Calculated properties

r2SCAN+rVV10 shifted to the HSE06 gap run on FrCaI₃ (francium calcium iodide) [P6₃/mmc] finished: direct absorption edge (α = 1 μm⁻¹) = 4.70 eV, calculated energy difference ΔE (absorption onset minus band gap) = 0.36 eV, direct absorption edge (α = 10 μm⁻¹) = 4.92 eV, α_dir(589 nm) = 0.00 per μm, ideal solar cell efficiency for a 0.5 μm thick absorber with direct absorption only = 0.0 %